Calculated properties

With HSE, we obtain for C2H12Cl4N6Zn [P-1] a theoretical VBM–CBM gap of 6.3 eV.
With r²SCAN, we obtain for Zn4PdNiLa2 [Amm2] an ε_2^inter(0.5 eV) of 52, an ε_2^inter(0.75 eV) of 36, an ε_2^inter(1 eV) of 28, an ε_2^inter(1.25 eV) of 27, an ε_2^inter(1.5 eV) of 23 and an ε_2^inter(2 eV) of 25.
Calculations on SnLa2CaO [P4/mmm] with r²SCAN+rVV10 yield an ε_2^inter(3 eV) of 10 and an ε_2^inter(5 eV) of 6.3.
Calculations on Sn3Te2Se [Immm] with r²SCAN+rVV10 yield a −ε_1/ε_2 at 633 nm of 0.22, a fraction of incident sunlight absorbed by an opaque specimen of 33 %, a T_lum (film thickness 10 nm) of 10 %, a bandwidth of hyperbolic dispersion of 0.00 eV and an absorptive part ε_2 of the interband dielectric function averaged from 800 to 2500 nm of 38.